First-principles data

At the B3LYP-D4/C-PCM with 12 explicit outer waters level, [AsO(OH)2]− in water (trigonal pyramidal, singlet) shows a mean bond length from As to oxo of 1.729 Å, a mean bond length from As to hydroxide of 1.858 Å, a mean number of hydrogen bonds donated to the outer waters of 2 and a mean number of hydrogen bonds accepted from the outer waters of 6.3.